With MACE-MPA-0 (machine-learned potential), we obtain for rock-salt SnP (ε_[001] = -4.5%, uniaxial) a lowest zone-center optical phonon frequency (negative if imaginary) of 80.88 cm^-1.